When La1 Mg2 Pd2 (I4/mmm, #139) is calculated with PET-OMat-S (machine-learned potential), the elastic stiffness constant C44 is 12.33 GPa, the Voigt-Reuss-Hill Poisson ratio ν_VRH is 0.394, the polycrystalline longitudinal elastic wave velocity v_l is 3.805 km/s, the polycrystalline shear wave velocity is 1.590 km/s and the Debye temperature (elastic) is 191.6 K. When BaAu2Ni (R-3m) is calculated with MACE-MPA-0 (machine-learned potential), the elastic stiffness constant C44 is 13.68 GPa, the Voigt-Reuss-Hill Poisson ratio ν_VRH is 0.313, the polycrystalline longitudinal elastic wave velocity v_l is 2.829 km/s, the polycrystalline shear wave velocity is 1.476 km/s and the Debye temperature (elastic) is 168.2 K. We ran MACE-MPA-0 (machine-learned potential) on Ag1 Ni1 Te1 (P4/nmm, #129) and found that its elastic stiffness constant C44 is 3.03 GPa, its Voigt-Reuss-Hill Poisson ratio ν_VRH is 0.424, its polycrystalline longitudinal elastic wave velocity v_l is 3.009 km/s, its polycrystalline shear wave velocity is 1.095 km/s and its Debye temperature (elastic) is 138.1 K. When Ga2 In1 N6 Sc3 (P3m1, #156) is calculated with PET-OMAD-S (machine-learned potential), the elastic stiffness constant C44 is 98.82 GPa, the Voigt-Reuss-Hill Poisson ratio ν_VRH is 0.252, the polycrystalline longitudinal elastic wave velocity v_l is 7.636 km/s, the polycrystalline shear wave velocity is 4.397 km/s and the Debye temperature (elastic) is 657.5 K. We ran PET-OMat-S+D3(BJ) (machine-learned potential) on Br1 Cl5 Cs2 Sn1 (I4mm, #107) and found that its elastic stiffness constant C44 is 7.50 GPa, its Voigt-Reuss-Hill Poisson ratio ν_VRH is 0.279, its polycrystalline longitudinal elastic wave velocity v_l is 2.298 km/s, its polycrystalline shear wave velocity is 1.273 km/s and its Debye temperature (elastic) is 132.3 K. We ran SevenNet-0 (machine-learned potential) on ordered Mg₀.₂₅Cd₀.₂₅Zn₀.₅Te (P4̄2m, #111) and found that its elastic stiffness constant C44 is 16.38 GPa, its Voigt-Reuss-Hill Poisson ratio ν_VRH is 0.355, its polycrystalline longitudinal elastic wave velocity v_l is 3.285 km/s, its polycrystalline shear wave velocity is 1.558 km/s and its Debye temperature (elastic) is 163.8 K. When Ga1 N1 Sr2 Ti1 (P4/mmm, #123) is calculated with SevenNet-l3i5 (machine-learned potential), the elastic stiffness constant C44 is 34.38 GPa, the Voigt-Reuss-Hill Poisson ratio ν_VRH is 0.365, the polycrystalline longitudinal elastic wave velocity v_l is 4.261 km/s, the polycrystalline shear wave velocity is 1.966 km/s and the Debye temperature (elastic) is 228.6 K. When Al1 Ga1 N1 P1 (P3m1, #156) is calculated with MACE-MPA-0+D3(BJ) (machine-learned potential), the elastic stiffness constant C44 is 36.28 GPa, the Voigt-Reuss-Hill Poisson ratio ν_VRH is 0.308, the empirical Vickers hardness estimate is 6.182 GPa, the polycrystalline longitudinal elastic wave velocity v_l is 6.197 km/s, the polycrystalline shear wave velocity is 3.263 km/s and the Debye temperature (elastic) is 437.6 K. When BeCu2SnTe4 (I-4) is calculated with PET-OMat-S (machine-learned potential), the elastic stiffness constant C44 is 31.44 GPa, the Voigt-Reuss-Hill Poisson ratio ν_VRH is 0.296, the polycrystalline longitudinal elastic wave velocity v_l is 3.718 km/s, the polycrystalline shear wave velocity is 2.001 km/s and the Debye temperature (elastic) is 220.1 K. When B1 In3 O3 (P6₃/m, #176) is calculated with GGA-PBEsol, the elastic stiffness constant C44 is 10.96 GPa, the Voigt-Reuss-Hill Poisson ratio ν_VRH is 0.122, the polycrystalline longitudinal elastic wave velocity v_l is 1.942 km/s, the polycrystalline shear wave velocity is 1.274 km/s and the Debye temperature (elastic) is 162.7 K. We ran PET-OMat-S (machine-learned potential) on Hf2 In1 Zr3 (P4/mmm, #123) and found that its elastic stiffness constant C44 is 56.36 GPa, its Voigt-Reuss-Hill Poisson ratio ν_VRH is 0.321, its polycrystalline longitudinal elastic wave velocity v_l is 3.793 km/s, its polycrystalline shear wave velocity is 1.948 km/s and its Debye temperature (elastic) is 228.8 K. We ran MACE-MPA-0 (machine-learned potential) on Ag2 Be1 S4 Si1 (I4̄2m, #121) and found that its elastic stiffness constant C44 is 25.15 GPa, its highest zone-center phonon frequency of the computed cell is 509.9 cm-1, its Voigt-Reuss-Hill Poisson ratio ν_VRH is 0.341, its polycrystalline longitudinal elastic wave velocity v_l is 4.845 km/s, its polycrystalline shear wave velocity is 2.382 km/s and its Debye temperature (elastic) is 295.9 K. When Au2 Sr1 Te2 (P3̄m1, #164) is calculated with rev-vdW-DF2, the elastic stiffness constant C44 is 8.13 GPa and the Voigt-Reuss-Hill Poisson ratio ν_VRH is 0.327. When Ge2 Ru1 V5 (P4̄m2, #115) is calculated with PET-OMAD-S (machine-learned potential), the elastic stiffness constant C44 is 88.22 GPa, the Voigt-Reuss-Hill Poisson ratio ν_VRH is 0.279, the polycrystalline longitudinal elastic wave velocity v_l is 6.399 km/s, the polycrystalline shear wave velocity is 3.541 km/s and the Debye temperature (elastic) is 499.6 K. We ran PET-OMat-S (machine-learned potential) on Co1 Mo2 Ti3 (P4/mmm, #123) and found that its elastic stiffness constant C44 is 22.47 GPa, its Voigt-Reuss-Hill Poisson ratio ν_VRH is 0.412, its polycrystalline longitudinal elastic wave velocity v_l is 5.344 km/s, its polycrystalline shear wave velocity is 2.066 km/s and its Debye temperature (elastic) is 283.2 K. We ran PET-MAD-S 1.6 (machine-learned potential) on RbK2Ag3Sb2 (R-3m) and found that its elastic stiffness constant C44 is 12.76 GPa, its highest zone-center phonon frequency of the computed cell is 198.2 cm-1, its mixing energy relative to K₃Ag₃Sb₂ and Rb₃Ag₃Sb₂ in the R3̄m structure is -12.48 meV/atom, its Voigt-Reuss-Hill Poisson ratio ν_VRH is 0.282, its polycrystalline longitudinal elastic wave velocity v_l is 2.651 km/s and its polycrystalline shear wave velocity is 1.461 km/s. We ran PET-OMat-S (machine-learned potential) on B1 Li1 O4 Ti1 (I4̄, #82) and found that its elastic stiffness constant C44 is 45.83 GPa, its Voigt-Reuss-Hill Poisson ratio ν_VRH is 0.234, its polycrystalline longitudinal elastic wave velocity v_l is 6.598 km/s, its polycrystalline shear wave velocity is 3.887 km/s and its Debye temperature (elastic) is 573.8 K. When ZrAgGa2 (P4/mmm) is calculated with MACE-MPA-0 (machine-learned potential), the elastic stiffness constant C44 is 60.94 GPa, the Voigt-Reuss-Hill Poisson ratio ν_VRH is 0.282, the polycrystalline longitudinal elastic wave velocity v_l is 4.611 km/s, the polycrystalline shear wave velocity is 2.541 km/s and the Debye temperature (elastic) is 321.7 K. We ran PET-MAD-S 1.6 (machine-learned potential) on In5 Ir1 Zr1 (P4/mmm, #123) and found that its elastic stiffness constant C44 is 31.37 GPa, its Voigt-Reuss-Hill Poisson ratio ν_VRH is 0.325, its polycrystalline longitudinal elastic wave velocity v_l is 3.607 km/s, its polycrystalline shear wave velocity is 1.837 km/s and its Debye temperature (elastic) is 219.0 K. We ran GGA-PBEsol on Al1 In1 O6 Sn1 Sr1 (R3, #146) and found that its elastic stiffness constant C44 is 58.27 GPa, its highest zone-center phonon frequency of the computed cell is 661.7 cm-1, its mixing energy relative to SrIn₂SnO₆ and SrAl₂SnO₆ in the R3 structure is -0.485 meV/atom, its Voigt-Reuss-Hill Poisson ratio ν_VRH is 0.305, its polycrystalline longitudinal elastic wave velocity v_l is 6.276 km/s and its polycrystalline shear wave velocity is 3.326 km/s. We ran PET-OMat-S (machine-learned potential) on Hf1 N3 Nb1 Zr1 (P6₃mc, #186) and found that its elastic stiffness constant C44 is 116.3 GPa, its Voigt-Reuss-Hill Poisson ratio ν_VRH is 0.269, its polycrystalline longitudinal elastic wave velocity v_l is 6.839 km/s, its polycrystalline shear wave velocity is 3.846 km/s and its Debye temperature (elastic) is 563.8 K. We ran PET-OMat-S (machine-learned potential) on Al3 N7 Sc4 (R3m, #160) and found that its elastic stiffness constant C44 is 137.5 GPa, its Voigt-Reuss-Hill Poisson ratio ν_VRH is 0.222, its polycrystalline longitudinal elastic wave velocity v_l is 9.886 km/s, its polycrystalline shear wave velocity is 5.912 km/s and its Debye temperature (elastic) is 897.9 K. When In3 Li1 Sb2 Te2 (P4̄m2, #115) is calculated with SevenNet-0 (machine-learned potential), the elastic stiffness constant C44 is 12.46 GPa, the Voigt-Reuss-Hill Poisson ratio ν_VRH is 0.327, the polycrystalline longitudinal elastic wave velocity v_l is 2.883 km/s, the polycrystalline shear wave velocity is 1.462 km/s and the Debye temperature (elastic) is 148.8 K. When Ti3Ir2NiZn3 (P-62m) is calculated with MACE-MPA-0 (machine-learned potential), the elastic stiffness constant C44 is 47.66 GPa, the Voigt-Reuss-Hill Poisson ratio ν_VRH is 0.348, the polycrystalline longitudinal elastic wave velocity v_l is 4.227 km/s, the polycrystalline shear wave velocity is 2.042 km/s and the Debye temperature (elastic) is 279.5 K. We ran MACE-MPA-0 (machine-learned potential) on Al1 Hf1 Ni1 Zn1 (P6₃mc, #186) and found that its elastic stiffness constant C44 is 72.02 GPa, its Voigt-Reuss-Hill Poisson ratio ν_VRH is 0.271, its polycrystalline longitudinal elastic wave velocity v_l is 5.206 km/s, its polycrystalline shear wave velocity is 2.916 km/s and its Debye temperature (elastic) is 388.6 K. We ran PET-OMat-S (machine-learned potential) on Ga2Al2N3P (P3m1) and found that its elastic stiffness constant C44 is 72.42 GPa, its Voigt-Reuss-Hill Poisson ratio ν_VRH is 0.263, its empirical Vickers hardness estimate is 11.70 GPa, its polycrystalline longitudinal elastic wave velocity v_l is 7.544 km/s, its polycrystalline shear wave velocity is 4.281 km/s and its Debye temperature (elastic) is 601.4 K. When Co4 Rh1 Ta1 (F4̄3m, #216) is calculated with GGA-PBEsol, the elastic stiffness constant C44 is 104.0 GPa, the maximum site-projected spin moment is 1.346 μB, the Voigt-Reuss-Hill Poisson ratio ν_VRH is 0.319, the polycrystalline longitudinal elastic wave velocity v_l is 5.637 km/s, the polycrystalline shear wave velocity is 2.905 km/s and the Debye temperature (elastic) is 424.1 K. We ran SevenNet-l3i5 (machine-learned potential) on Ag3 Au1 Pd4 (R3̄m, #166) and found that its elastic stiffness constant C44 is 36.30 GPa, its highest zone-center phonon frequency of the computed cell is 176.8 cm-1, its mixing energy relative to PdAg and PdAu in the R3̄m structure is -14.98 meV/atom, its Voigt-Reuss-Hill Poisson ratio ν_VRH is 0.362, its polycrystalline longitudinal elastic wave velocity v_l is 4.053 km/s and its polycrystalline shear wave velocity is 1.887 km/s. We ran PET-OMAD-S+D3(BJ) (machine-learned potential) on Al8PAs5Sb2 (R3m) and found that its elastic stiffness constant C44 is 29.99 GPa, its Voigt-Reuss-Hill Poisson ratio ν_VRH is 0.291, its empirical Vickers hardness estimate is 5.005 GPa, its polycrystalline longitudinal elastic wave velocity v_l is 5.399 km/s, its polycrystalline shear wave velocity is 2.933 km/s and its Debye temperature (elastic) is 341.1 K. We ran MACE-MPA-0 (machine-learned potential) on Cd2 In2 O5 (R3m, #160) and found that its elastic stiffness constant C44 is 23.86 GPa, its Voigt-Reuss-Hill Poisson ratio ν_VRH is 0.396, its polycrystalline longitudinal elastic wave velocity v_l is 4.853 km/s, its polycrystalline shear wave velocity is 2.015 km/s and its Debye temperature (elastic) is 273.2 K. We ran PET-OMat-S (machine-learned potential) on Al3 As1 P2 (P3m1, #156) and found that its elastic stiffness constant C44 is 38.89 GPa, its Voigt-Reuss-Hill Poisson ratio ν_VRH is 0.258, its empirical Vickers hardness estimate is 6.664 GPa, its polycrystalline longitudinal elastic wave velocity v_l is 6.988 km/s, its polycrystalline shear wave velocity is 3.988 km/s and its Debye temperature (elastic) is 472.9 K. We ran PET-OMat-S (machine-learned potential) on Pd1 Ru7 Si4 (I4̄2m, #121) and found that its elastic stiffness constant C44 is 24.09 GPa, its Voigt-Reuss-Hill Poisson ratio ν_VRH is 0.411, its polycrystalline longitudinal elastic wave velocity v_l is 5.538 km/s, its polycrystalline shear wave velocity is 2.155 km/s and its Debye temperature (elastic) is 295.3 K.